Computed values

Substitutional Bi on the Te site (site 1 of 4) in WMo3Se4Te4 [P3m1] (1 in 16) was studied in PET-MAD-S 1.6 (machine-learned potential) (remark: doubtful: it includes the strain energy of another functional's geometry), where its substitution energy equals 0.94 eV.